Relaxed structures from a DFT study of interstitial H in amorphous In-W-Zn oxide (In:W:Zn = 3:1:2)

They can include metastable forms and reference structures, such as a clean host or a free molecule. Learned potentials proposed many of the starting structures, and made any amorphous part.

A periodic cell (HIn30O95W10Zn20, charge +1), relaxed in r2SCAN:
156
Lattice="12.5605 0 0 0 12.5605 0 0 0 12.5605" pbc="T T T"
Zn 4.632 4.871 0.038
O 11.336 7.323 0.185
In 4.588 10.952 0.21
In 1.564 4.766 0.503
O 4.77 0.954 0.565
Zn 2.68 8.107 0.738
O 0.968 9.283 0.68
O 6.579 11.768 0.673
In 10.843 4.732 0.837
O 12.219 0.312 0.895
O 6.462 4.331 0.88
In 8.068 2.902 1.039
O 9.852 11.852 1.201
W 11.828 8.625 1.345
Zn 5.727 7.843 1.385
O 3.515 4.231 1.499
O 2.113 6.528 1.498
O 4.186 9.164 1.475
In 3.248 2.115 1.583
O 7.496 6.962 1.628
In 1.33 11.424 1.652
O 10.197 2.865 1.825
O 7.633 1.127 2.041
O 10.132 8.985 1.996
W 5.994 0.254 2.125
O 0.288 4.128 2.095
Zn 11.181 1.271 2.404
O 2.181 0.548 2.489
O 10.009 5.685 2.456
O 12.181 10.448 2.528
O 4.75 11.464 2.487
O 12.391 7.573 2.616
O 5.124 6.609 2.777
O 5.038 1.734 2.855
In 6.565 5.105 2.894
In 8.945 7.513 3.042
In 3.269 5.804 3.072
O 7.818 3.466 3.185
In 10.11 10.874 3.175
O 2.303 10.406 3.255
O 5.936 9.181 3.49
W 4.045 9.743 3.561
O 12.501 2.028 3.727
O 2.466 2.928 3.669
In 9.8 4.007 3.672
O 10.106 0.354 3.805
W 0.683 3.69 3.824
O 6.783 12.295 3.857
O 1.532 5.426 4.129
O 3.497 8.158 4.114
O 8.75 9.516 4.158
In 8.218 1.332 4.318
O 4.8 4.662 4.386
O 7.528 6.376 4.375
In 1.902 0.913 4.519
O 11.698 4.503 4.534
In 12.288 6.594 4.511
Zn 5.809 7.477 4.469
Zn 7.074 10.448 4.451
In 4.52 2.671 4.615
In 0.588 10.313 4.63
O 10.249 7.126 4.806
O 11.073 10.646 5.126
O 4.385 10.662 5.051
O 0.479 8.376 5.182
O 0.471 12.298 5.245
O 9.483 2.756 5.284
O 6.455 2.305 5.517
Zn 11.08 0.041 5.7
O 3.656 1.156 5.697
Zn 8.739 6.127 5.814
O 1.19 3.338 5.854
In 10.148 8.989 5.878
O 8.69 0.01 6.145
Zn 4.866 5.337 6.202
Zn 4.753 12.115 6.223
O 5.314 7.252 6.358
O 2.048 10.338 6.514
O 6.896 10.444 6.483
O 0.249 5.894 6.675
O 8.442 7.926 6.723
O 2.913 5.404 6.772
Zn 0.783 7.952 6.97
In 10.106 3.081 7.231
O 6.33 0.344 7.272
O 5.844 4.13 7.331
W 1.441 4.482 7.256
O 9.443 5.188 7.314
W 6.449 2.197 7.365
O 11.327 8.095 7.434
O 10.972 1.031 7.492
In 6.546 8.568 7.538
O 9.552 10.454 7.501
W 8.141 11.517 7.48
Zn 3.776 7.514 7.605
H 8.766 7.809 7.633
O 1.544 0.491 7.824
O 12.081 3.583 7.842
Zn 11.167 6.161 7.754
O 3.848 11.933 7.938
O 8.056 2.491 7.962
W 1.796 11.249 7.999
O 2.459 3.18 8.238
Zn 3.379 1.333 8.324
Zn 0.12 1.707 8.253
O 2.078 7.915 8.257
O 0.114 10.797 8.428
O 4.82 8.925 8.63
O 5.24 2.195 8.78
Zn 11.645 9.278 8.898
O 7.305 10.082 9.012
O 8.386 12.486 9.038
O 1.004 5.115 9.099
Zn 8.676 5.831 9.106
O 7.611 7.548 9.129
O 4.297 6.323 9.245
Zn 10.101 0.881 9.272
In 5.463 4.639 9.353
In 4.879 10.855 9.436
O 10.051 2.841 9.598
O 2.541 10.665 9.608
O 10.615 5.881 9.67
O 10.021 8.848 9.915
In 11.785 4.023 10.017
In 1.835 6.834 10.017
O 0.478 2.241 10.156
O 7.378 4.863 10.192
O 3.146 1.312 10.333
O 0.186 8.316 10.29
W 8.305 9.014 10.342
In 2.421 3.39 10.399
Zn 8.505 3.278 10.64
In 4.758 7.864 10.616
O 5.759 12.342 10.563
Zn 11.201 7.264 10.851
O 4.637 3.663 11.008
O 10.048 0.134 11.139
In 5.145 1.649 11.124
O 5.311 9.758 11.242
In 1.347 9.909 11.186
O 0.132 11.729 11.229
O 2.528 5.282 11.306
O 2.782 8.252 11.331
In 7.706 12.384 11.317
O 8.364 10.455 11.411
In 1.439 0.775 11.482
O 7.464 1.906 11.639
O 8.153 7.77 11.61
O 12.254 4.734 11.944
O 5.44 6.668 12.207
O 9.046 4.391 12.302
In 7.485 5.888 12.311
O 11.179 10.027 12.361
W 11.029 11.807 12.404
O 1.961 2.554 12.515
O 2.539 11.481 12.451

A periodic cell (HIn30O95W10Zn20, charge +1), relaxed in HSE06:
156
Lattice="12.5605 0 0 0 12.5605 0 0 0 12.5605" pbc="T T T"
Zn 4.653 4.84 0.034
O 11.346 7.339 0.184
In 4.562 10.899 0.276
In 1.555 4.742 0.485
O 4.791 1.011 0.568
O 6.54 11.787 0.642
O 0.966 9.274 0.68
In 10.826 4.713 0.838
Zn 2.655 8.087 0.755
O 12.201 0.306 0.912
O 6.47 4.352 0.894
In 8.055 2.916 1.034
O 9.85 11.835 1.203
W 11.83 8.624 1.344
Zn 5.715 7.816 1.413
O 3.513 4.195 1.479
O 2.134 6.478 1.488
O 4.173 9.132 1.509
In 3.235 2.099 1.58
O 7.499 6.967 1.634
In 1.329 11.421 1.654
O 10.19 2.865 1.822
O 7.607 1.141 2.004
O 10.145 8.975 2.001
W 5.989 0.269 2.098
O 0.318 4.092 2.096
Zn 11.18 1.275 2.414
O 9.997 5.67 2.446
O 2.167 0.548 2.483
O 12.188 10.439 2.521
O 4.767 11.461 2.468
O 12.394 7.573 2.602
O 5.11 6.587 2.81
O 5.012 1.701 2.868
In 6.582 5.112 2.906
In 3.278 5.726 3.048
In 8.957 7.51 3.038
O 7.819 3.467 3.175
O 2.312 10.403 3.243
In 10.121 10.867 3.177
O 5.927 9.188 3.511
W 4.048 9.749 3.58
O 2.459 2.921 3.681
In 9.802 3.995 3.658
O 10.099 0.343 3.802
O 12.495 2.039 3.756
W 0.682 3.689 3.825
O 6.806 12.31 3.818
O 1.54 5.413 4.114
O 8.76 9.526 4.144
O 3.51 8.198 4.169
In 8.224 1.323 4.321
O 4.801 4.637 4.397
O 7.539 6.378 4.364
Zn 7.084 10.462 4.442
In 1.911 0.906 4.505
O 11.701 4.519 4.496
In 12.304 6.6 4.5
Zn 5.81 7.476 4.484
In 4.521 2.654 4.611
In 0.593 10.298 4.612
O 10.266 7.143 4.789
O 4.373 10.699 5.04
O 11.087 10.631 5.117
O 0.511 8.369 5.162
O 0.489 12.279 5.203
O 9.471 2.765 5.276
O 6.442 2.311 5.532
Zn 11.11 0.034 5.693
O 3.639 1.163 5.693
Zn 8.758 6.151 5.809
O 1.167 3.368 5.857
In 10.15 8.991 5.872
O 8.669 0.012 6.143
Zn 4.867 5.331 6.211
Zn 4.739 12.13 6.246
O 5.335 7.25 6.382
O 2.024 10.337 6.546
O 6.892 10.454 6.491
O 0.251 5.901 6.649
O 8.442 7.944 6.694
O 2.909 5.374 6.793
Zn 0.799 7.948 6.957
In 10.102 3.083 7.223
O 6.333 0.356 7.275
W 1.423 4.497 7.257
O 9.456 5.187 7.302
W 6.445 2.202 7.368
O 5.856 4.138 7.356
O 11.34 8.106 7.422
O 10.974 1.05 7.482
In 6.558 8.587 7.542
O 9.542 10.466 7.481
W 8.141 11.523 7.474
Zn 3.811 7.53 7.644
H 8.719 7.81 7.617
O 1.53 0.479 7.819
O 12.063 3.601 7.839
Zn 11.178 6.164 7.752
O 8.043 2.498 7.963
W 1.792 11.251 8.017
O 3.827 11.921 7.954
Zn 0.127 1.733 8.241
O 2.403 3.178 8.247
Zn 3.36 1.338 8.316
O 2.094 7.894 8.252
O 0.123 10.808 8.461
O 5.215 2.193 8.746
O 4.859 8.937 8.668
Zn 11.656 9.271 8.898
O 7.335 10.078 9.009
O 8.401 12.481 9.023
O 0.97 5.15 9.071
Zn 8.699 5.827 9.098
O 7.702 7.573 9.078
Zn 10.103 0.894 9.273
O 4.334 6.339 9.278
In 5.482 4.656 9.363
In 4.838 10.866 9.47
O 10.052 2.851 9.604
O 2.532 10.664 9.624
O 10.633 5.88 9.673
In 11.785 4.026 10.014
In 1.838 6.832 10.008
O 10.045 8.859 9.96
O 0.475 2.25 10.158
O 7.386 4.886 10.198
O 3.138 1.305 10.334
O 0.208 8.316 10.289
W 8.324 9.028 10.326
In 2.42 3.368 10.393
O 5.787 12.376 10.49
Zn 8.503 3.288 10.648
In 4.747 7.876 10.652
Zn 11.217 7.271 10.848
O 4.645 3.65 10.985
In 5.135 1.636 11.116
O 10.069 0.118 11.15
In 1.351 9.901 11.199
O 2.487 5.25 11.276
O 2.771 8.229 11.341
O 5.248 9.784 11.261
O 0.151 11.727 11.27
In 7.694 12.388 11.302
O 8.352 10.466 11.388
In 1.43 0.776 11.474
O 7.474 1.903 11.639
O 8.072 7.799 11.579
O 12.233 4.705 11.959
O 5.432 6.663 12.22
O 9.027 4.405 12.318
In 7.482 5.907 12.322
O 11.19 10.036 12.378
W 11.028 11.805 12.424
O 1.962 2.532 12.509
O 2.549 11.47 12.477

A periodic cell (HIn30O95W10Zn20, net moment 1 μB), relaxed in r2SCAN:
156
Lattice="12.5605 0 0 0 12.5605 0 0 0 12.5605" pbc="T T T"
Zn 4.647 4.855 0.082
O 11.587 7.288 0.234
In 4.521 10.982 0.276
In 1.594 4.764 0.532
O 4.757 0.945 0.573
Zn 2.718 8.095 0.725
O 1.044 9.329 0.731
O 6.536 11.729 0.659
In 10.873 4.687 0.839
O 12.221 0.301 0.897
O 6.529 4.376 0.923
In 8.092 2.898 1.011
O 9.863 11.827 1.193
O 7.615 7.268 1.44
W 11.918 8.621 1.403
O 2.15 6.529 1.512
Zn 5.771 7.87 1.478
O 4.189 9.156 1.509
In 3.251 2.119 1.612
O 3.55 4.232 1.555
In 1.339 11.414 1.694
O 10.187 2.874 1.837
O 7.634 1.072 1.908
O 10.208 8.944 1.963
W 6.005 0.251 2.122
O 0.295 4.123 2.093
Zn 11.181 1.29 2.422
O 10.012 5.684 2.404
O 2.187 0.542 2.506
O 4.761 11.455 2.526
O 12.202 10.453 2.587
O 12.475 7.602 2.7
O 5.078 1.761 2.856
O 5.252 6.569 2.855
In 6.42 4.851 2.994
In 8.97 7.504 2.998
In 3.309 5.915 3.122
O 7.81 3.296 3.192
In 10.128 10.88 3.162
O 2.306 10.416 3.316
O 5.928 9.132 3.54
W 4.033 9.689 3.58
O 12.508 2.028 3.729
O 2.449 2.892 3.689
In 9.723 4.091 3.696
O 10.106 0.357 3.807
W 0.678 3.71 3.834
O 6.806 12.335 3.852
O 3.452 8.093 4.044
O 8.717 9.589 3.993
O 1.555 5.409 4.127
O 7.667 6.091 4.193
In 8.236 1.356 4.314
O 4.748 4.586 4.421
Zn 7.054 10.453 4.442
In 1.826 0.881 4.525
O 11.684 4.523 4.51
In 4.443 2.591 4.647
In 12.296 6.616 4.582
Zn 6.156 7.446 4.554
In 0.538 10.263 4.682
O 10.256 7.161 4.783
O 4.373 10.574 5.093
O 0.66 8.324 5.206
O 11.007 10.565 5.172
O 9.478 2.797 5.291
O 0.41 12.257 5.275
O 6.404 2.342 5.54
O 3.601 1.062 5.699
Zn 11.031 12.539 5.737
Zn 8.699 6.205 5.835
O 1.158 3.334 5.856
In 9.882 8.976 5.907
O 7.982 8.001 6.046
O 8.716 0.052 6.148
Zn 4.823 5.344 6.21
O 5.251 7.227 6.326
Zn 4.745 12.045 6.254
O 2.039 10.338 6.542
O 6.814 10.569 6.481
O 0.239 5.892 6.701
O 2.895 5.369 6.792
Zn 0.754 7.978 7.032
In 10.103 3.095 7.238
O 6.322 0.393 7.293
W 1.424 4.461 7.275
O 9.456 5.206 7.272
W 6.428 2.255 7.382
O 5.844 4.184 7.366
O 11.268 8.132 7.381
In 6.606 8.555 7.442
O 10.954 1.03 7.514
O 9.418 10.421 7.537
W 8.08 11.597 7.476
Zn 3.811 7.561 7.644
Zn 11.138 6.213 7.719
O 1.501 0.453 7.877
O 12.082 3.567 7.856
O 8.037 2.551 7.977
W 1.733 11.21 8.037
O 3.828 11.922 7.962
O 2.434 3.133 8.235
Zn 3.359 1.3 8.336
Zn 0.101 1.693 8.281
O 2.094 7.909 8.278
O 0.058 10.714 8.431
O 4.932 8.902 8.645
O 5.2 2.228 8.772
O 7.979 7.701 8.813
Zn 11.543 9.205 8.941
Zn 8.72 5.924 9.025
O 7.221 10.186 9.016
O 8.378 12.54 9.032
O 1.034 5.089 9.116
Zn 10.096 0.908 9.301
O 4.31 6.364 9.311
In 5.473 4.684 9.392
In 4.875 10.864 9.436
O 10.04 2.872 9.597
O 10.679 5.872 9.629
O 2.503 10.633 9.62
In 11.796 4.022 10.019
In 1.86 6.822 10.033
O 10.031 8.774 10.126
O 0.474 2.233 10.18
O 7.407 4.997 10.179
W 8.251 9.107 10.203
O 3.143 1.313 10.349
O 0.159 8.253 10.302
In 2.417 3.38 10.406
O 5.807 12.397 10.492
Zn 8.491 3.361 10.617
In 4.824 7.893 10.7
Zn 11.142 7.232 10.939
O 4.668 3.668 11.033
In 5.142 1.648 11.124
O 10.072 0.178 11.155
In 1.305 9.877 11.198
O 0.128 11.733 11.197
O 2.532 5.259 11.321
O 7.407 8.004 11.306
O 2.776 8.244 11.337
O 5.124 9.857 11.254
O 8.446 10.52 11.329
In 7.7 12.409 11.354
In 1.44 0.769 11.513
O 7.472 1.951 11.62
H 9.597 6.558 11.602
O 12.278 4.69 11.95
O 9.048 4.408 12.295
In 7.495 5.994 12.329
O 5.374 6.64 12.304
O 11.258 10.023 12.388
W 11.043 11.8 12.398
O 1.978 2.557 12.538
O 2.498 11.528 12.47

A periodic cell (HIn30O95W10Zn20, net moment 1 μB), relaxed in HSE06:
156
Lattice="12.5605 0 0 0 12.5605 0 0 0 12.5605" pbc="T T T"
Zn 4.664 4.85 0.041
O 11.479 7.346 0.201
In 4.591 10.872 0.22
In 1.549 4.757 0.489
O 4.808 1.077 0.586
O 6.508 11.792 0.63
Zn 2.687 8.086 0.721
O 1.007 9.311 0.697
O 12.203 0.298 0.934
O 6.479 4.361 0.878
In 10.831 4.658 0.852
In 8.035 2.9 1.034
O 9.853 11.82 1.219
Zn 5.738 7.81 1.4
W 11.871 8.635 1.374
O 3.51 4.219 1.483
O 2.132 6.499 1.48
O 4.197 9.135 1.484
In 3.225 2.122 1.597
O 7.511 6.943 1.642
In 1.356 11.409 1.65
O 10.176 2.844 1.853
O 7.595 1.12 1.985
O 10.168 8.947 1.996
W 5.961 0.276 2.096
O 0.304 4.095 2.09
Zn 11.169 1.258 2.445
O 10.004 5.658 2.436
O 2.162 0.551 2.476
O 12.195 10.445 2.547
O 4.758 11.464 2.466
O 12.431 7.595 2.641
O 5.118 6.589 2.799
O 4.997 1.701 2.892
In 6.566 5.095 2.893
In 3.272 5.767 3.054
In 8.966 7.496 3.052
O 7.799 3.439 3.176
In 10.119 10.838 3.198
O 2.316 10.413 3.258
O 5.927 9.186 3.506
W 4.049 9.745 3.569
O 2.443 2.918 3.677
In 9.765 4.015 3.679
O 10.089 0.315 3.825
O 12.498 2.036 3.755
W 0.667 3.7 3.827
O 6.788 12.327 3.827
O 1.531 5.41 4.105
O 3.505 8.183 4.119
O 8.723 9.529 4.103
In 8.217 1.316 4.329
O 7.544 6.33 4.335
O 4.776 4.635 4.39
In 1.865 0.892 4.494
O 11.688 4.523 4.492
In 12.293 6.621 4.534
Zn 5.859 7.474 4.484
Zn 7.066 10.473 4.452
In 4.479 2.657 4.626
In 0.559 10.263 4.63
O 10.267 7.155 4.798
O 4.379 10.672 5.046
O 0.658 8.33 5.146
O 11.045 10.555 5.162
O 0.449 12.251 5.199
O 9.458 2.765 5.283
O 6.406 2.322 5.542
O 3.6 1.144 5.681
Zn 11.073 12.538 5.729
O 1.145 3.367 5.848
Zn 8.687 6.217 5.867
In 9.98 8.974 5.962
O 8.667 0.043 6.172
Zn 4.846 5.342 6.201
Zn 4.718 12.126 6.238
O 5.32 7.238 6.356
O 6.917 10.496 6.499
O 2.021 10.342 6.566
O 0.224 5.896 6.658
O 8.377 7.912 6.702
O 2.883 5.362 6.777
Zn 0.792 7.978 6.976
In 10.086 3.089 7.236
O 6.311 0.372 7.286
W 1.401 4.496 7.254
O 9.436 5.184 7.312
W 6.424 2.22 7.375
O 5.825 4.147 7.361
O 11.374 8.147 7.404
O 10.965 1.041 7.498
In 6.658 8.547 7.538
W 8.125 11.558 7.511
Zn 3.825 7.58 7.603
O 9.549 10.532 7.563
Zn 11.114 6.226 7.692
O 1.519 0.465 7.846
O 12.058 3.588 7.839
O 8.023 2.526 7.963
W 1.791 11.237 8.046
O 3.829 11.928 7.959
Zn 0.119 1.726 8.249
O 2.387 3.168 8.237
O 2.11 7.901 8.246
Zn 3.349 1.332 8.327
O 0.127 10.785 8.5
O 4.898 8.94 8.597
O 5.202 2.201 8.76
Zn 11.584 9.279 8.921
Zn 8.639 5.977 9.024
O 7.294 10.156 9.023
O 0.975 5.145 9.075
O 8.365 12.551 9.057
Zn 10.108 0.899 9.292
O 4.298 6.337 9.26
O 7.473 7.604 9.293
In 5.482 4.681 9.369
In 4.916 10.85 9.414
O 10.048 2.859 9.598
O 10.632 5.898 9.631
O 2.561 10.649 9.631
In 11.778 4.037 10
In 1.857 6.843 9.995
O 9.963 8.795 9.968
O 0.465 2.256 10.165
O 7.398 4.92 10.174
O 3.123 1.331 10.34
O 0.193 8.318 10.288
In 2.402 3.389 10.383
W 8.253 9.067 10.375
O 5.729 12.373 10.533
Zn 8.491 3.318 10.62
In 4.807 7.866 10.596
Zn 11.192 7.293 10.875
O 4.633 3.674 10.982
In 5.112 1.659 11.119
O 10.116 0.154 11.167
O 5.329 9.757 11.219
In 1.355 9.898 11.194
O 2.469 5.262 11.278
H 9.629 6.224 11.259
O 2.808 8.244 11.316
O 0.175 11.728 11.29
In 7.667 12.43 11.277
O 8.401 10.556 11.368
In 1.43 0.79 11.485
O 7.45 1.928 11.614
O 7.983 7.971 11.737
O 12.221 4.684 11.956
O 5.45 6.657 12.198
O 9.023 4.356 12.328
In 7.517 5.939 12.307
O 11.213 10.036 12.383
W 11.033 11.807 12.443
O 1.958 2.545 12.519
O 2.588 11.479 12.472

A periodic cell (HIn30O95W10Zn20, charge -1), relaxed in r2SCAN:
156
Lattice="12.5605 0 0 0 12.5605 0 0 0 12.5605" pbc="T T T"
Zn 4.735 4.887 0.009
O 11.509 7.22 0.265
In 4.426 11.087 0.263
O 4.688 0.808 0.502
In 1.584 4.753 0.485
O 6.622 11.77 0.643
O 12.155 0.186 0.824
O 6.569 4.416 0.802
In 10.862 4.635 0.834
Zn 2.703 8.1 0.752
O 1.009 9.273 0.756
In 8.089 2.882 1.019
O 9.841 11.796 1.204
O 3.573 4.196 1.433
Zn 5.793 7.904 1.385
W 11.864 8.578 1.383
In 3.234 2.075 1.536
O 2.147 6.5 1.491
O 4.181 9.194 1.489
O 7.542 7.014 1.629
In 1.218 11.408 1.676
O 10.231 2.817 1.9
O 7.689 1.11 2.049
O 10.153 8.927 2
W 6.054 0.211 2.102
O 0.304 4.123 2.079
Zn 11.2 1.19 2.361
O 9.99 5.644 2.419
O 2.169 0.512 2.456
O 4.774 11.469 2.499
O 12.177 10.406 2.646
O 5.1 1.744 2.735
O 5.145 6.619 2.746
O 12.43 7.577 2.699
In 6.613 5.139 2.819
In 3.311 5.757 3.043
In 8.98 7.492 3.081
O 7.807 3.459 3.156
In 10.118 10.824 3.213
O 2.311 10.421 3.276
O 5.939 9.161 3.487
O 2.486 2.905 3.605
W 4.029 9.723 3.558
O 12.541 1.999 3.691
In 9.789 4.009 3.683
O 10.136 0.308 3.814
W 0.695 3.683 3.81
O 6.821 12.256 3.829
O 1.567 5.391 4.113
O 3.503 8.137 4.104
O 8.723 9.519 4.149
In 8.251 1.319 4.288
O 7.537 6.331 4.345
O 4.795 4.644 4.353
In 1.868 0.881 4.481
In 4.53 2.638 4.518
O 11.714 4.49 4.513
Zn 5.851 7.464 4.484
Zn 7.043 10.41 4.511
In 12.316 6.594 4.575
In 0.555 10.244 4.68
O 10.275 7.129 4.825
O 4.422 10.633 5.053
O 0.676 8.306 5.203
O 11.036 10.559 5.221
O 0.458 12.25 5.248
O 9.474 2.745 5.283
O 6.428 2.283 5.479
O 3.655 1.115 5.588
Zn 11.074 12.539 5.729
O 1.207 3.315 5.822
Zn 8.688 6.167 5.864
In 9.984 8.958 6.006
O 8.715 12.558 6.122
Zn 4.824 5.341 6.164
Zn 4.71 12.104 6.225
O 5.316 7.233 6.371
O 2.058 10.316 6.525
O 6.898 10.449 6.581
O 0.252 5.874 6.68
O 8.358 7.872 6.685
O 2.908 5.363 6.785
Zn 0.791 7.97 7.036
O 6.321 0.341 7.241
In 10.081 3.094 7.242
W 6.391 2.218 7.333
O 5.78 4.124 7.312
W 1.431 4.449 7.252
O 9.452 5.177 7.303
O 11.369 8.118 7.437
O 10.958 1.021 7.486
W 8.116 11.599 7.499
In 6.682 8.484 7.586
O 9.475 10.465 7.64
Zn 11.139 6.196 7.713
Zn 3.845 7.559 7.654
O 1.486 0.45 7.845
O 12.098 3.561 7.805
O 7.989 2.525 7.928
O 3.799 11.938 7.931
W 1.691 11.202 8.003
Zn 0.104 1.707 8.23
O 2.427 3.12 8.231
O 2.13 7.9 8.286
Zn 3.326 1.29 8.371
O 0.013 10.701 8.351
O 5.182 2.16 8.738
O 4.969 8.949 8.653
O 8.405 0.065 9.009
Zn 11.524 9.209 9.005
O 1.029 5.083 9.091
Zn 8.737 5.977 9.107
O 7.266 10.312 9.229
Zn 10.176 0.921 9.311
O 4.364 6.382 9.283
In 5.492 4.681 9.355
O 7.701 7.689 9.365
In 4.836 10.913 9.415
O 10.027 2.899 9.503
O 10.686 5.871 9.617
O 2.436 10.633 9.588
In 11.772 4.032 9.991
In 1.815 6.822 10.036
O 0.437 2.229 10.144
O 7.423 4.883 10.095
O 10.018 8.722 10.161
O 0.153 8.25 10.33
O 3.091 1.274 10.375
In 2.398 3.353 10.401
W 8.279 9.252 10.386
O 5.829 12.405 10.455
Zn 8.49 3.286 10.598
In 4.791 7.944 10.674
O 4.643 3.655 10.979
Zn 11.072 7.208 10.961
In 5.129 1.639 11.098
O 12.532 11.682 11.101
O 10.167 0.508 11.217
In 1.263 9.874 11.216
O 4.924 9.937 11.241
O 9.052 10.839 11.241
In 7.744 12.445 11.243
O 2.537 5.252 11.282
O 2.754 8.216 11.351
In 1.282 0.748 11.501
O 7.395 1.931 11.622
H 9.152 6.726 11.601
O 7.431 8.753 11.812
O 12.272 4.675 11.933
O 5.538 6.696 12.184
O 9.121 4.186 12.283
In 7.672 6.006 12.275
W 10.86 11.716 12.29
O 11.273 9.949 12.434
O 2.354 11.512 12.437
O 1.907 2.531 12.517

A periodic cell (HIn30O95W10Zn20, charge -1), relaxed in HSE06:
156
Lattice="12.5605 0 0 0 12.5605 0 0 0 12.5605" pbc="T T T"
Zn 4.784 4.822 0.098
O 11.64 7.308 0.236
In 4.488 10.958 0.308
In 1.613 4.75 0.499
O 4.77 0.977 0.571
O 6.49 11.708 0.633
Zn 2.702 8.088 0.731
O 1.055 9.339 0.737
In 10.849 4.612 0.824
O 12.217 0.295 0.915
O 6.634 4.442 0.943
In 8.1 2.883 1.007
O 9.871 11.824 1.201
W 11.932 8.616 1.396
O 3.592 4.209 1.516
O 2.181 6.489 1.494
O 7.609 7.311 1.499
Zn 5.762 7.829 1.457
O 4.191 9.135 1.524
In 3.253 2.111 1.605
In 1.339 11.422 1.696
O 7.605 1.064 1.804
O 10.23 2.849 1.913
O 10.233 8.931 1.967
W 6.006 0.251 2.094
O 0.371 4.082 2.094
O 9.966 5.637 2.367
O 2.182 0.552 2.504
Zn 11.221 1.275 2.463
O 4.774 11.454 2.514
O 12.214 10.463 2.594
O 12.496 7.617 2.699
O 5.076 1.728 2.854
O 5.243 6.548 2.862
In 6.481 4.872 3.003
In 8.992 7.501 3.002
In 3.331 5.847 3.083
O 7.821 3.261 3.201
In 10.148 10.873 3.167
O 2.316 10.41 3.29
O 5.917 9.15 3.581
W 4.037 9.687 3.586
O 2.478 2.899 3.687
In 9.755 4.057 3.685
O 10.112 0.345 3.822
O 12.544 2.039 3.777
W 0.71 3.717 3.833
O 6.852 12.35 3.793
O 8.742 9.598 3.994
O 1.589 5.405 4.119
O 3.462 8.111 4.056
O 7.663 6.116 4.217
In 8.258 1.36 4.341
O 4.791 4.566 4.417
Zn 7.08 10.464 4.436
In 1.844 0.886 4.514
O 11.715 4.546 4.457
Zn 6.12 7.436 4.542
In 4.468 2.581 4.628
In 12.32 6.627 4.571
In 0.551 10.253 4.656
O 10.278 7.171 4.76
O 4.333 10.596 5.083
O 0.664 8.331 5.204
O 11.031 10.56 5.17
O 0.447 12.239 5.242
O 9.485 2.816 5.306
O 6.394 2.323 5.557
O 3.597 1.078 5.682
Zn 11.074 12.531 5.744
Zn 8.719 6.223 5.846
O 1.164 3.368 5.851
In 9.914 8.979 5.909
O 8.673 0.069 6.139
O 8.042 8.02 6.098
Zn 4.826 5.328 6.215
O 5.278 7.208 6.339
Zn 4.709 12.047 6.269
O 6.811 10.564 6.473
O 1.994 10.319 6.581
O 0.244 5.897 6.667
O 2.899 5.35 6.813
Zn 0.76 7.991 7.033
O 6.302 0.379 7.29
In 10.094 3.108 7.258
W 1.414 4.481 7.276
O 9.463 5.211 7.274
W 6.404 2.242 7.391
O 5.815 4.15 7.387
O 11.281 8.137 7.387
In 6.621 8.546 7.443
O 10.959 1.035 7.496
O 9.4 10.451 7.506
W 8.061 11.608 7.46
Zn 11.159 6.204 7.732
Zn 3.842 7.551 7.699
O 12.081 3.58 7.838
O 1.466 0.444 7.875
O 8.004 2.54 7.976
W 1.685 11.21 8.049
O 3.773 11.914 7.965
O 2.393 3.133 8.238
Zn 3.325 1.298 8.336
Zn 0.099 1.726 8.276
O 2.097 7.867 8.284
O 0.02 10.721 8.442
O 4.957 8.927 8.634
O 5.175 2.188 8.758
O 7.958 7.713 8.861
Zn 11.513 9.182 8.979
O 7.219 10.23 8.997
O 8.376 12.544 9.007
O 1.004 5.12 9.077
Zn 8.761 5.942 9.076
Zn 10.102 0.888 9.289
O 4.404 6.384 9.324
In 5.526 4.703 9.416
In 4.809 10.864 9.433
O 10.054 2.857 9.551
O 10.713 5.855 9.624
O 2.448 10.631 9.621
In 11.787 4.031 10.02
In 1.782 6.843 10.05
O 7.445 4.948 10.15
O 9.977 8.775 10.146
O 0.475 2.254 10.184
W 8.206 9.17 10.189
O 0.134 8.274 10.329
O 3.128 1.318 10.352
In 2.421 3.373 10.391
O 5.768 12.386 10.457
Zn 8.494 3.308 10.6
In 4.842 7.892 10.73
O 4.675 3.664 11.017
Zn 10.998 7.232 10.98
In 5.132 1.64 11.109
O 10.135 0.2 11.165
In 1.289 9.866 11.212
O 4.963 9.88 11.24
O 0.146 11.738 11.229
O 2.476 5.246 11.263
O 2.76 8.21 11.34
O 7.212 8.233 11.283
O 8.505 10.596 11.281
In 7.638 12.405 11.337
In 1.434 0.778 11.511
O 7.41 1.912 11.574
H 9.282 6.674 11.697
O 12.275 4.649 11.973
O 9.105 4.182 12.292
In 7.676 6.08 12.342
O 5.458 6.618 12.29
O 11.277 10.039 12.407
W 11.044 11.808 12.414
O 1.988 2.544 12.536
O 2.497 11.55 12.496
